Within DFT-PBEsol, GeINaO6 (P312) (-3% biaxial strain in the (0001) plane) (remark: without LO-TO splitting) is found to have a top zone-centre optical mode of 714 cm^-1.

Within vdW-DF3-opt2, Au2Ag (I4/mmm) is found to have a density of states within about 0.2 eV of the Fermi energy of 0.278 states/eV per atom and a mean Fermi velocity ⟨vF⟩ of 12.09 10⁵ m/s.

C2In2TiZr3 (P3m1) was studied in DFT-PBEsol, where its ρ(300 K) equals 14.4 μΩ·cm.

Within DFT (LDA), As4Ca3P2Sr3 (P-62m) is found to have a mixing energy relative to Ca3As2P and Sr3As2P in the P-62m structure of 14.87 meV atom⁻¹.